{"formula": "BeS3", "sg": "P-421m", "xc": "WC", "remark": "doubtful: it relaxed to a cell whose proportions differ from the given one's by over 8%", "formation energy [eV per atom]": -0.1}
{"formula": "InGa4P3As2", "sg": "R3m", "xc": "PET-OMat-S (machine-learned potential)", "formation energy [eV per atom]": -0.3}
{"formula": "HfCo₃B₂", "sg": "P6/mmm, hexagonal", "xc": "r2SCAN", "formation energy [eV per atom]": -0.5}
{"formula": "SrBaZr2O6", "sg": "P4/mmm", "xc": "MACE-MPA-0 (machine-learned potential)", "formation energy [eV per atom]": -3.4}
{"formula": "Li₂SrTa₂Se₇", "sg": "I4/mmm, tetragonal", "xc": "PBEsol", "formation energy [eV per atom]": -0.9}
{"formula": "Cu₈S₇Se", "sg": "P3m1, trigonal", "xc": "LDA", "formation energy [eV per atom]": -0.3}
{"formula": "Hf₂SSeTe₂", "sg": "Cm, monoclinic", "xc": "PBE+D3(BJ)", "formation energy [eV per atom]": -1.1}
{"formula": "MoAg", "sg": "Cmmm", "xc": "PBE", "formation energy [eV per atom]": 0.5}
{"formula": "SnSi₂Ge₃", "sg": "C222₁, orthorhombic", "xc": "PET-MAD-S 1.6 (machine-learned potential)", "formation energy [eV per atom]": 0.0}
{"formula": "Ce2HfO6", "sg": "I4/mmm", "xc": "MACE-MPA-0 (machine-learned potential)", "formation energy [eV per atom]": -3.6}
{"formula": "ZrTi₇N₄", "sg": "Cm, monoclinic", "xc": "PW91", "formation energy [eV per atom]": -1.5}
{"formula": "AlB₅N₃P₃", "sg": "P6̄m2, hexagonal", "xc": "PET-OMat-S (machine-learned potential)", "remark": "doubtful: it includes the strain energy of another functional's geometry", "formation energy [eV per atom]": 0.0}
{"formula": "Co₃Pd", "sg": "P6̄m2, hexagonal", "xc": "PBE", "formation energy [eV per atom]": 0.1}
{"formula": "HfSnO₄", "sg": "P2₁/c, monoclinic", "xc": "r2SCAN", "remark": "doubtful: it includes the strain energy of another functional's geometry", "formation energy [eV per atom]": -2.9}
{"formula": "Sc₃GaN₄", "sg": "Pm, monoclinic", "xc": "PET-MAD-S 1.6 (machine-learned potential)", "formation energy [eV per atom]": -1.6}
{"formula": "CdScAlO4", "sg": "R3m", "xc": "PBEsol", "formation energy [eV per atom]": -2.4}
{"formula": "Sn₂HfS₆", "sg": "P3̄m1, trigonal", "xc": "LDA", "formation energy [eV per atom]": -1.0}
{"formula": "CsVO2", "sg": "P4/mmm", "xc": "PBEsol", "remark": "not the ground state", "formation energy [eV per atom]": -0.2}
{"formula": "TiSiC₂", "sg": "P3m1, trigonal", "xc": "r2SCAN", "remark": "doubtful: it includes the strain energy of another functional's geometry", "formation energy [eV per atom]": -0.3}
{"formula": "SrAg4CdO4", "sg": "C2", "xc": "r²SCAN+rVV10", "remark": "doubtful: it includes the strain energy of another functional's geometry", "formation energy [eV per atom]": -0.9}
{"formula": "B1 VC", "xc": "MACE-MPA-0 (machine-learned potential)", "formation energy [eV per atom]": -0.4, "measured": "formation enthalpy -105.1 kJ/mol (B1, 298 K)"}
{"formula": "ZrZnP", "sg": "P-62m", "xc": "revTPSS", "remark": "doubtful: it includes the strain energy of another functional's geometry", "formation energy [eV per atom]": -0.7}
{"formula": "W₂S₃Se", "sg": "Imm2, orthorhombic", "xc": "LAK", "remark": "doubtful: it includes the strain energy of another functional's geometry", "formation energy [eV per atom]": -0.8}
{"formula": "InGaNAs", "sg": "R3m", "xc": "PBE", "formation energy [eV per atom]": -0.1}